{"formula": "orthorhombic YTaN₂ (111) surface", "sg": "No. 62", "case": "N-terminated, with Y, Ta, N, YTa and 4 N beneath", "xc": "r²SCAN", "surface formation energy [J m-2]": 1.77}
{"formula": "apatite-type Ba₁₀(PO₄)₆S (0001) surface", "case": "Ba-terminated, with 3 O beneath", "xc": "r²SCAN", "surface formation energy [J m-2]": 0.50}